Computed values

| formula | symmetry | case | method | result |
|---|---|---|---|---|
| CdZnTe2 | R3m | neutral Te vacancy, site 3a at 0 0 0.62, Te-rich | r2SCAN+rVV10 | E_form 2.10 eV |
| Ta4AlGeC2(10-11) slab | P-6m2 | top layer a half layer of C, then Al and, on the other side, top layer a half layer of C, then Ge | DFT-r2SCAN | avg. surface energy γ_s 2.25 J/m2; isotropic part of the mean tensile surface stress 1.7 N/m |
| SrLaBi2S6(011) slab | P2_1/c | top layer S, then S and Bi, from the bulk band edges | DFT-HSE06 | IP 5.35 eV |
| ZrCuSiP | P4/nmm | dilute B solute on P's site | DFT-r2SCAN | enthalpy of solution at saturation 1.67 eV; ΔV -7.5 Å³ per solute atom |